DFT results

Crystal, Symmetry, Case, Theory, Result
orthorhombic CdHg2Zn2Te5, #44, uniaxially strained by +1.5% along [100], Stillinger-Weber (force field), mean atomic volume 31.7 Å³/atom
rhombohedral Os4GeSi3, #146, -, HSE06@PBE, calculated energy band gap 0.89 eV
AuBS2, I-42d, -, DFT (PBE), "density 6.905 g/cm³; mean nearest-neighbor separation 2.105 Å; a-axis lattice constant 5.387 Å; c-axis lattice parameter 9.012 Å; ⟨d_NN⟩ (Au site, 4-fold coordination) 2.522 Å"
rhombohedral Al4Ta3C6, #166, keeping the Al4Hf3C6 lattice, DFT (PBE), calculated energy band gap 0.00 eV